Calculated properties

Compound; System; Method; Remark; Result
rhombohedral YOF; interstitial H diffusion, +1 charge state; r²SCAN; this method missed its lab check; migration energy barrier Em within the (0 0 1) plane 0.37 eV
Y3Al5O12; Cu migration by the interstitial mechanism, garnet, charge +2, unpaired electrons: 1; RPA+ on r²SCAN's orbitals; this method missed its lab check; [1 1̄ 1̄] migration barrier 0.52 eV
SiO2; Ge migration by the interstitial mechanism, α-quartz, charge +2; RPA+ on HSE06's orbitals; this method missed its lab check; [0 0 1] migration barrier 0.15 eV
bixbyite In₂O₃; interstitial Br diffusion, +1 charge state; HSE; -; energy barrier for three-dimensional migration 1.20 eV
3C-SiC; interstitial Pt diffusion, +2 charge state; RPA+ on HSE06's orbitals; "r2SCAN's value in the smaller cell, where this and the later corrections are taken, differs from the larger cell's by 0.27 eV; this method missed its lab check"; migration barrier in all three dimensions 2.04 eV
zinc-blende AlAs; interstitial Cr diffusion, +1 charge state, unpaired electrons: 5; r²SCAN; -; migration barrier in all three dimensions 0.73 eV
zinc-blende CdTe; interstitial Sb diffusion, +3 charge state; HSE; -; energy barrier for three-dimensional migration 0.57 eV
La2O3; N migration by the vacancy mechanism, hexagonal, on O's site, paired with a vacancy of O, charge -1; HSE; "At the highest saddle the closed shell isn't the lowest electronic state; this method missed its lab check"; migration energy barrier Em within the (0 0 1) plane 2.02 eV
α-SrSiO₃; vacancy-mediated Sr self-diffusion, ion charge: 2, path: the easiest; HSE06 on a learned potential's paths; -; Em 1.48 eV
hexagonal BN; interstitial O diffusion, neutral; RPA+ on HSE06's orbitals; this method missed its lab check; migration energy barrier Em within the (0 0 1) plane 0.79 eV
θ-Al₂O₃; Sn–vacancy pair moving on the Al sublattice, -2 charge state; RPA+ on HSE06's orbitals; "The r2SCAN search in the smaller supercell gave a path whose top lies 0.3 eV above this path's highest saddle in that same cell; this method missed its lab check"; [0 1 0] migration barrier 2.72 eV
rhombohedral LaAlO₃; interstitial Ag diffusion, +2 charge state, unpaired electrons: 1; RPA+ on HSE06's orbitals; "The program warned of lost_moment; this method missed its lab check"; migration barrier in all three dimensions 1.88 eV